Computed values

Within DFT (r2SCAN), TiCrRu2Ir4 (#123) (remark: doubtful: the cells may be in different spin or electronic states, so their differences needn't come from the stated change) is found to have an excess enthalpy over a mechanical mixture of P4/mmm TiCrIr$_{6}$ and P4/mmm TiCrRu$_{6}$ of -15.48 meV per atom. Within hybrid DFT (HSE06), TiCrRu5Ir (Amm2) (remark: doubtful: the cells may be in different spin or electronic states, so their differences needn't come from the stated change) is found to have an excess enthalpy over a mechanical mixture of P4/mmm TiCrIr$_{6}$ and P4/mmm TiCrRu$_{6}$ of 6.040 meV per atom.